{"formula": "stannite Cu2HgSiTe4", "sg": "I-42m", "case": "(110) surface plane, terminated by a half-occupied layer of Cu over Te, from the bulk band edges", "xc": "HSE06", "EA [eV]": 4.52}
{"formula": "Sc2Ti2O7", "sg": "C2/m", "case": "(110) surface plane, terminated by O over O and Sc, from the bulk band edges", "xc": "HSE06", "EA [eV]": 3.33}
{"formula": "half-Heusler YPtSb", "case": "(311) surface plane, terminated by Y over Sb, from the bulk band edges", "xc": "r²SCAN", "EA [eV]": 2.28}
{"formula": "wolframite InTaO4", "sg": "P2/c", "case": "(001) surface, ending in O over O and InTa, from the bulk band edges", "xc": "HSE06", "EA [eV]": 2.98}
{"formula": "Ba2ZrTiO6", "sg": "Fm-3m", "case": "(110) surface plane, terminated by 2 O over Ba2ZrTiO2, from the bulk band edges", "xc": "HSE06", "EA [eV]": 3.33}
{"formula": "Mg2VN3", "sg": "C2/c", "case": "(111) surface plane, terminated by N over Mg2VN2, from the bulk band edges", "xc": "HSE06", "EA [eV]": 2.78}
{"formula": "Cu2Al2Se3S", "sg": "C2", "case": "(110) surface plane, terminated by Cu over Se, from the bulk band edges", "xc": "HSE06", "EA [eV]": 3.37}
{"formula": "alpha'-Sr2SiO4", "sg": "Pnma", "case": "(010) surface, ending in O over Sr2SiO2, from the bulk band edges", "xc": "HSE06", "EA [eV]": 0.17}